Computed values

[PBEsol on HSE06 bands + SOC] polar orthorhombic ZrO2, electron carriers: conductivity mass at 300 K (a) = 3.8 m_e, conductivity mass at 300 K (b) = 3.3 m_e, conductivity mass at 300 K (c) = 1.5 m_e
[PBEsol on HSE06 bands + SOC] α-MoTe2, p-type transport: conductivity mass at 300 K (a) = 0.72 m_e, conductivity mass at 300 K (c) = 2.6 m_e
[PBEsol on HSE06 bands] Zr3HfO8 in I-42m, electron carriers: conductivity mass at 300 K (a) = 0.69 m_e, conductivity mass at 300 K (c) = 2.2 m_e
[PBEsol on HSE06 bands + SOC] 2H-SnS2 in P-3m1, holes: conductivity mass at 300 K (a) = 4.6 m_e, conductivity mass at 300 K (c) = 0.66 m_e
[PBEsol on HSE06 bands + SOC] hexagonal GaTe in P63/mmc, electron carriers: conductivity mass at 300 K (a) = 0.27 m_e, conductivity mass at 300 K (c) = 0.31 m_e
[PBEsol on HSE06 bands + SOC] Al3InN4 in Cm, p-type transport (remark: The mobility isn't shown to be converged with the carriers' mesh of wavevectors; The conductivity mass isn't shown to be converged with the carriers' mesh of wavevectors): conductivity mass at 300 K = 1.8 m_e, density of states mass of all valleys at 300 K = 3.4 m_e, effective density of states at 300 K = 16 ×10¹⁹ per cm³, modelled Seebeck coefficient at 1e18 per cm3 at 300 K = 640 μV/K, electronic permittivity = 4.60, static permittivity = 8.9
[PBEsol on HSE06 bands] zircon-type VYO4, electron carriers: conductivity mass at 300 K (a) = 1.3 m_e, conductivity mass at 300 K (c) = 0.93 m_e
[PBEsol on HSE06 bands + SOC] tetragonal TiPbO3 in P4mm, p-type transport: conductivity mass at 300 K (a) = 0.47 m_e, conductivity mass at 300 K (c) = 1.0 m_e